Simulation summary

compound & symmetry & system & theory & net magnetic moment μ [μB/atom] \\
\hline
Ba2ZrMoO6 & Fm-3m & -3.6% uniaxial strain along [111] & DFT (LDA) & 0.00 \\